DFT results

(101) surface of α-cristobalite SiO₂ with a single-silanol density of 4.9 nm⁻², etch step (*O)3HfF + HF(g) + H2O(g) → (*O)2HfF2···*OH + H2O(g) (HF adding across the Hf-O back bond, with H2O as the proton's relay; Hf in place of the reacting Si atom), 1.63 nm² cell; r2SCAN+rVV10; vacuum-aligned HOMO level of the starting slab -8.24 eV; energy of the lowest unoccupied state of the initial slab, referenced to vacuum -1.61 eV; top of the slab's occupied states relative to vacuum at the end of the step, with any evolved gas removed -8.35 eV; lowest unoccupied energy level of the slab relative to vacuum after the reaction step and removal of any gaseous product -1.89 eV
freestanding (011)-oriented monoclinic HfO₂ (P21/c) thin film with a thickness of 8 cation layers, with 1 × (O added as a peroxide) on each face per 37 Å² cell; r2SCAN+rVV10 (remark: not checked against measurements); average Bader charge on the cations of cation plane 1, counting inwards from the surface (mean of the two sides) 2.59 e; average Bader charge on the cations of cation plane 2, counting inwards from the surface (mean of the two sides) 2.63 e; average Bader charge on the cations of cation plane 3, counting inwards from the surface (mean of the two sides) 2.65 e; average Bader charge on the cations of cation plane 4, counting inwards from the surface (mean of the two sides) 2.65 e
gas-phase reaction SeH(NH2) → Se + NH3; ωB97M(2)//PBE0-D3(BJ) (remark: not checked against measurements); reaction enthalpy ΔHr at T = 298 K 104.9 kJ mol⁻¹
CH₃CH₂CH₂C(ads) on Al-terminated CuAl₂(001), θ phase; rev-vdW-DF2; smallest bond length between C of the adsorbate and Al of the surface 2.00 Å; r_max(C–C), adsorbate-internal bonds 1.54 Å
the gas-phase reaction Al(N(CH3)2)2(dmap) → AlH(N(CH3)2)(dmap) + CH3NCH2, dmap: 1-dimethylamino-2-propoxide; rev-vdW-DF2//PBE0-D3(BJ) (remark: not checked against measurements); reaction enthalpy ΔrH at T = 298 K 148.8 kJ mol⁻¹
non-crystalline In–Ga–Zn oxide with [In]:[Ga]:[Zn] = 1:3:2, In atom (neighbours O at 2.06, 2.06, 2.07, 2.23 and 2.38 Å; nearest metal Ga at 3.05 Å; 3.43 Å from the defect) at an O vacancy (charge +1; the missing O was bonded to 1 In, 1 Ga and 1 Zn; nearest metals Ga at 1.7 Å, Zn at 2.0 Å, In at 2.5 Å, Ga at 3.1 Å and In at 3.4 Å); DFT (r2SCAN) (remark: a learned potential made the glass; this form is never the stable one in HSE06); s-projected atomic spin population (PAW sphere) -0.001 electrons; p-orbital spin population in the atom's PAW sphere -0.002 electrons; spin-up minus spin-down d occupation in the atom's PAW sphere 0.001 electrons
initially bare Si0.5Ge0.5(100), with buckled dimers (p(2×2)), after adsorbing 13.1 Br per nm², removal of one surface atom as GeBr4(g), 1.23 nm² cell; rev-vdW-DF2//r2SCAN+rVV10 (remark: not checked against measurements; a rebuilt layer, which a real surface needn't reach; an upper bound; one random arrangement of the alloy); energy cost of removal at the easiest site found, with any ligands abstracted from the surface 1.60 eV
clean W(110), reaction MoCl5 → MoCl4* + Cl* at a full inhibitor layer of butanethiol (bound by BuSH → C4H9* + S* + ½ H2; 2.7 per nm²), 1.48 nm² cell; rev-vdW-DF2//r2SCAN+rVV10 (remark: not checked against measurements; its electronic state is in doubt; the inhibitors move aside, over an unknown barrier); transition-state level, with the zero of energy at the separated reactants -3.97 eV; activation energy from the adsorbed state 0.29 eV; ETS(inhibited) − ETS(uninhibited), each at its best site 2.17 eV
SiF₃I(ads) → SiF₃(ads) + I(ads) on Si-terminated TaSi₂(101̄2); harmonic transition-state theory on RPBE//rev-vdW-DF2; log₁₀ of the surface reaction probability per collision from the gas phase at 300 °C -10.2
the gas-phase dissociative electron attachment e⁻ + Ru(O2CH) → Ru⁻ + O2CH; CCSD(T)//ωB97X-D3(BJ) (remark: not checked against measurements; an atom's spin-orbit lowering may be too small); 0 K thermochemical threshold energy 2.84 eV
an N vacancy near the interface of SiO2 on the polar faces of GaN, 1.3 Å into the GaN from interface 1, the Ga face, (0001), of GaN against SiO2, total charge +2, reaction: H in the N vacancy → the vacancy + H on a nearby anion; HISS + transition-state theory with a kT/h prefactor (remark: one path at one site in one model; not checked against measurements); log₁₀ of the forward reaction rate (s⁻¹) including zero-point energy at 125 °C -5.3; log₁₀ of the forward reaction rate (s⁻¹) including zero-point energy at 400 °C 2.4; zero-point-corrected log10 of the reverse reaction rate in s⁻¹ at 125 °C -8.6; zero-point-corrected log10 of the reverse reaction rate in s⁻¹ at 400 °C 0.4
MgAl₂O₄ (amorphous), reaction Al-O + H2O → Al-OH + H-O of one molecule with one Al-O bond, at one 1.78 Å bond picked as typical, with the attacked Al bonded to 4 O, and the leaving O to 3 Al at angles of 112° and 117° to the bond; r2SCAN+rVV10 (remark: this method missed its lab check on reaction energies; a learned potential made the glass; other bonds change too; the search is unsure in glasses with a metal; the attacked bond doesn't fully break); reaction energy relative to the gas-phase molecule and the pristine glass (negative = exothermic) 0.77 eV
reaction Ru(EtCp)2* → Ru(EtCp)* + (EtCp)* on Ru(10-15) precovered with 1.2 (EtCp) per nm², 1.69 nm² cell; harmonic transition-state theory on rev-vdW-DF2 (remark: this method missed its lab check on clean surfaces' barriers; may be too fast, as any rise to the separated fragments isn't counted); log10 of the reactive uptake coefficient at 300 °C, excluding site blocking by the layer 0.0
a-InGaZnO₄ model prepared by cooling at 270 K/ps, O atom (bonded to 2 Ga and 2 Zn; 3.85 Å from the defect) at interstitial H (charge +1; as a hydroxyl; nearest metals Ga at 2.3 Å, Zn at 2.5 Å, Zn at 2.6 Å, Ga at 2.6 Å and Zn at 2.8 Å); DFT (r2SCAN) (remark: such values missed their lab check; a learned potential made the glass; includes a lasting rearrangement of the glass); ¹⁷O C_Q -1.97 MHz; electric field gradient asymmetry parameter 0.10
hydroxylated monoclinic ZrO₂(1̄11) facet bearing 4.5 bridging OH groups per square nanometer, bis(ethylcyclopentadienyl)ruthenium adsorbed on a full inhibitor layer of bis(dimethylamino)dimethylsilane (bound by SiMe2(NMe2)2 + H* → SiC4H12N* + C2H7N; 2.3 per nm²), 1.33 nm² cell, gas at 10 Pa; transition-state theory on rev-vdW-DF2//r2SCAN+rVV10 (remark: not checked against measurements; the reference layer relaxed to a lower form; with estimated vibrations); log10 of the fractional coverage of physisorbed or chemisorbed intact molecules in equilibrium with the gas at 250 °C, not counting reactions -10.1
gaseous SiHCl3, name: trichlorosilane (TCS); CCSD(T)//ωB97X-D3(BJ) (remark: not checked against measurements); negative-ion vertical detachment energy 2.62 eV
a-Ga₂O₃, O atom (bonded to 3 Ga; 3.54 Å from the defect) at interstitial H (charge -1; as H on metal; nearest metals Ga at 1.5 Å, Ga at 2.9 Å, Ga at 2.9 Å, Ga at 3.0 Å and Ga at 3.3 Å); DFT (r2SCAN) (remark: not checked against measurements; a learned potential made the glass; usually not the lowest form at this charge; without the cell's charged background, about 0.2 eV higher per unit of positive charge; with the core hole its sign may differ); initial-state O 1s core-level shift (CLS) from the mean O binding energy in the defect-free film 0.22 eV; initial-state O 1s core-level binding energy shift relative to the same atom in the defect-free structure -0.07 eV
non-crystalline In–Ga–Zn oxide with [In]:[Ga]:[Zn] = 3:1:2, O atom (bonded to 2 In and 1 Ga at 1.86 to 2.14 Å), defect-free, quenched sample 5; HSE06 on r2SCAN geometries (remark: such values missed their lab check; a learned potential made the glass); ¹⁷O C_Q 5.90 MHz
Al(CH₃CH(CH₂)CH₃)(CH₃)* → Al(CH₃CH(CH₂)CH₃)* + CH₃* on the Al-terminated Al₃Ti(110) surface; harmonic transition-state theory on RPBE//rev-vdW-DF2 (remark: no saddle, as the path falls straight to the products); log10 of the forward rate coefficient in s⁻¹ at 200 °C 10.3; log10 of the forward rate coefficient in s⁻¹ at 300 °C 10.6; log10 of the forward rate coefficient in s⁻¹ at 400 °C 10.8; log10 kb (s⁻¹ per site, unit coverages) at 300 °C 9.5
CoF₂* dissociation to CoF* + F* at the (0001) surface of cobalt; rev-vdW-DF2; cobalt-fluorine distance in the activated complex (bond being broken) 2.25 Å; rigid-slab imaginary frequency at the first-order saddle point, given as a positive number 123 cm⁻¹; net Bader charge of the adsorbate at the transition state -0.62 e; ΔZPE‡ (forward) -0.03 eV
gas-phase reaction InMe2(dmp) + HF → InMe2F + NMe2Pr, dmp: 3-dimethylaminopropyl; transition-state theory on r2SCAN-D4//PBE0-D3(BJ) (remark: not checked against measurements; the barrier from the reactants' complex may be much higher); log10(k′/s⁻¹), with k′ the pseudo-first-order rate constant at 100 Pa co-reactant and 200 °C 2.2; log10(k′/s⁻¹), with k′ the pseudo-first-order rate constant at 100 Pa co-reactant and 300 °C 2.3; log10(k′/s⁻¹), with k′ the pseudo-first-order rate constant at 100 Pa co-reactant and 400 °C 2.4
tetragonal Bi₂PdO₄ [#108], r2SCAN structure; PBEsol + Boltzmann transport with a constant mean free path (remark: the same calculation in r2SCAN missed its lab check; it has a gap, or nearly one, in some functional, so may be no metal); normal Hall coefficient at 295 K (low field along a, negative for n-type conduction) 9.43 ×10⁻¹⁰ m³/C; low-field ordinary Hall coefficient RH at 295 K for B ∥ c -36.8 ×10⁻¹⁰ m³/C; ordinary Hall effect (OHE) coefficient averaged over orientations at 295 K (weak field, negative for electrons) -5.96 ×10⁻¹⁰ m³/C
the gas-phase reaction Ru(Me-amd)2(CO)2 + NH3 → Ru(NH2)(Me-amd)(CO)2 + HMe-amd, Me-amd: N,N'-dimethylacetamidinato; ωB97M-V//PBE0-D3(BJ) (remark: not checked against measurements; the saddle lies below the separated products; the reactants first form a complex; the barrier from the reactants' complex may be much higher); Δ‡H (one step, 298 K, from separated reactants) -11.6 kJ mol⁻¹; Δ‡G (one step, 298 K, 1 bar, from separated reactants) 40 kJ mol⁻¹; Δ‡G (one step, 500 K, 1 bar, from separated reactants) 73 kJ mol⁻¹; Δ‡G (one step, 700 K, 1 bar, from separated reactants) 104 kJ mol⁻¹
Ge–O bond cleavage in Ge(OH)₃-OGe(OH)₃ (a cluster model of GeO₂) by F⁻ in aqueous solution, 3 further explicit waters, etchant at 1 mol/L, associative path; PBE0-D3(BJ)/SMD//B3LYP-D4 (remark: this method missed its lab check); ΔG‡(25 °C, largest rise from reactants or any earlier minimum) 53.5 kJ mol⁻¹; log10 of the per-bond transition state theory rate in s⁻¹ at 25 °C in 1 M etchant 3.4